| Formula | System | Functional | Remark | O K-edge onset energy (σ = 0.25 Mb) [eV] | O K-edge absorption centroid position in the 528–548 eV window [eV] | Location of the 1st of 2 maxima in the O K-edge absorption cross-section [eV] | Position of the 2nd of 2 oxygen K-edge absorption peaks [eV] |
|---|---|---|---|---|---|---|---|
| amorphous-phase InGaZnO4 | O atom (neighbours Zn at 1.98 Å (which has 5 O), In at 2.04 Å (5 O), In at 2.14 Å (5 O)), defect-free quenched configuration #1, spectral broadening 1 eV, measured ZnO peak used as the energy calibration standard | LAK with a full core hole on r2SCAN geometries | such values missed their lab check; a learned potential made the glass | 531.01 | 538.32 | 532.4 | 537.5 |